First-principles data

| Formula | System | Functional | Remark | Result |
|---|---|---|---|---|
| OSiO* → SiO* + O* on the Si-terminated Mo3Si(110) surface | - | harmonic transition-state theory on RPBE//rev-vdW-DF2 | - | log10 of the forward rate constant in s⁻¹ (200 °C) 0.6; log10 of the forward rate constant in s⁻¹ (300 °C) 2.8; log10 of the forward rate constant in s⁻¹ (400 °C) 4.3; log10 of the backward rate constant in s⁻¹ (300 °C, per site at unit coverages) 7.5 |
| decomposition of adsorbed CH3C(CH2)CHC(CH2)(CH3)O to adsorbed CH3C(CH)CH2 and adsorbed CH3C(CH2)O on the Ru(10-15) surface | - | harmonic transition-state theory on optB88-vdW//rev-vdW-DF2 | the same calculation in rev-vdW-DF2 missed its lab check on barriers | log10 of the forward rate constant in s⁻¹ (200 °C) 5.4; log10 of the forward rate constant in s⁻¹ (300 °C) 6.8; log10 of the forward rate constant in s⁻¹ (400 °C) 7.7; log10 of the backward rate constant in s⁻¹ (300 °C, per site at unit coverages) -1.0 |
| the reaction Al(CH3CH(CH2)CH3)I2* → AlI2* + CH3CH(CH2)CH3* on Al-terminated γ-TiAl(110) | - | harmonic transition-state theory on RPBE//rev-vdW-DF2 | only an estimate, as no saddle converged | log10 of the forward rate constant in s⁻¹ (200 °C) 8.7; log10 of the forward rate constant in s⁻¹ (300 °C) 9.3; log10 of the forward rate constant in s⁻¹ (400 °C) 9.7; log10 of the backward rate constant in s⁻¹ (300 °C, per site at unit coverages) 8.7; log10 of the reaction probability per collision from the gas (300 °C) -2.1 |
| surface reaction SiHCl2_ads → SiCl2_ads + H_ads on single-crystal Rh(211) | - | harmonic transition-state theory on r2SCAN+rVV10//rev-vdW-DF2 | the same calculation in rev-vdW-DF2 missed its lab check on barriers; the saddle is mainly another motion than the bond's breaking; the slab's lower magnetic state isn't used | log10 of the forward rate constant in s⁻¹ (200 °C) 10.3; log10 of the forward rate constant in s⁻¹ (300 °C) 10.7; log10 of the forward rate constant in s⁻¹ (400 °C) 11.0; log10 of the backward rate constant in s⁻¹ (300 °C, per site at unit coverages) 1.3 |
| dissociation of adsorbed Ir(CO) into Ir* and CO* on Ir(211) | - | harmonic transition-state theory on rev-vdW-DF2 | this method missed its lab check on barriers | log10 of the forward rate constant in s⁻¹ (200 °C) 8.0; log10 of the forward rate constant in s⁻¹ (300 °C) 8.8; log10 of the forward rate constant in s⁻¹ (400 °C) 9.3; log10 of the backward rate constant in s⁻¹ (300 °C, per site at unit coverages) 8.5 |
| MoOF4_ads + Si(CH3)3_ads → MoOF3_ads + SiF(CH3)3_ads over Mo(110) | - | harmonic transition-state theory on r2SCAN+rVV10//rev-vdW-DF2 | the same calculation in rev-vdW-DF2 missed its lab check on barriers; only an estimate, as no saddle converged | log10 of the forward rate constant in s⁻¹ (200 °C, per site at unit coverages) 6.7; log10 of the forward rate constant in s⁻¹ (300 °C, per site at unit coverages) 7.9; log10 of the forward rate constant in s⁻¹ (400 °C, per site at unit coverages) 8.8; log10 of the backward rate constant in s⁻¹ (300 °C, per site at unit coverages) 7.2 |
| splitting of CH3NCH* into CH3N* and CH* on the Al3Ti(110) surface with aluminum as the outermost layer | - | harmonic transition-state theory on rev-vdW-DF2 | this method missed its lab check on barriers | log10 of the forward rate constant in s⁻¹ (200 °C) 7.9; log10 of the forward rate constant in s⁻¹ (300 °C) 8.9; log10 of the forward rate constant in s⁻¹ (400 °C) 9.6; log10 of the backward rate constant in s⁻¹ (300 °C, per site at unit coverages) -0.5 |
| surface reaction (CH3)3CNH_ads → (CH3)3CN_ads + H_ads on single-crystal W(110) | - | harmonic transition-state theory on RPBE//rev-vdW-DF2 | - | log10 of the forward rate constant in s⁻¹ (200 °C) 11.3; log10 of the forward rate constant in s⁻¹ (300 °C) 11.7; log10 of the forward rate constant in s⁻¹ (400 °C) 11.9; log10 of the backward rate constant in s⁻¹ (300 °C, per site at unit coverages) 0.4 |
| cyclo[CCHCHCHCH]* -> cyclo[CCCHCHCH]* + H* on Si-terminated CoSi2(111) | - | harmonic transition-state theory on RPBE//rev-vdW-DF2 | - | log10 of the forward rate constant in s⁻¹ (200 °C) 3.7; log10 of the forward rate constant in s⁻¹ (300 °C) 5.3; log10 of the forward rate constant in s⁻¹ (400 °C) 6.4; log10 of the backward rate constant in s⁻¹ (300 °C, per site at unit coverages) 6.5 |
| SiBr2I(ads) → SiBr2(ads) + I(ads) on hexagonal MoSi2(10-11) (Si termination) | - | harmonic transition-state theory on rev-vdW-DF2 | this method missed its lab check on barriers; the surface itself rearranges | log10 of the forward rate constant in s⁻¹ (200 °C) 11.9; log10 of the forward rate constant in s⁻¹ (300 °C) 12.1; log10 of the forward rate constant in s⁻¹ (400 °C) 12.2; log10 of the backward rate constant in s⁻¹ (300 °C, per site at unit coverages) 4.7 |
| the reaction Ni(iPr-dad)2* → Ni(iPr-dad)* + iPr-dad* on Ni/Si-terminated NiSi(111) | iPr-dad: 1,4-diisopropyl-1,4-diazabutadiene | harmonic transition-state theory on optB88-vdW//rev-vdW-DF2 | the same calculation in rev-vdW-DF2 missed its lab check on barriers; the path may rise further; only an estimate, as no saddle converged | log10 of the forward rate constant in s⁻¹ (200 °C) 8.2; log10 of the forward rate constant in s⁻¹ (300 °C) 8.8; log10 of the forward rate constant in s⁻¹ (400 °C) 9.3; log10 of the reaction probability per collision from the gas (300 °C) 0.0 |
| the reaction CH3CH(CH2)NC(CH3)NCH(CH3)CH3* → CH3CH(CH3)NC(CH3)N* + CH3CHCH2* on Al/Ni-terminated NiAl(110) | - | harmonic transition-state theory on optB88-vdW//rev-vdW-DF2 | the same calculation in rev-vdW-DF2 missed its lab check on barriers | log10 of the forward rate constant in s⁻¹ (200 °C) 6.2; log10 of the forward rate constant in s⁻¹ (300 °C) 7.5; log10 of the forward rate constant in s⁻¹ (400 °C) 8.4; log10 of the backward rate constant in s⁻¹ (300 °C, per site at unit coverages) 3.4 |